CuHg2GaS4 (space group I-4, tetragonal) by r2SCAN+SOC (remark: The undoped crystal's own electrons and holes change the coefficient by 10 μV/K or more up to 10¹⁸ per cm³ at 300 K, up to 10²⁰ at 600 K and up to 10²⁰ at 900 K, and the second set's often at heavier doping and lower temperature too. Those values, of which some even have their sign reversed, hang on the gap, and on giving electrons and holes the same relaxation time. r2SCAN usually makes a gap too narrow. HSE06 gives these bands a gap of 0.97 eV) => S (undoped, τ ∝ 1/DOS, 300 K) -193 μV/K, S (undoped, τ ∝ 1/DOS, 600 K) -88 μV/K, S (undoped, τ ∝ 1/DOS, 900 K) -61 μV/K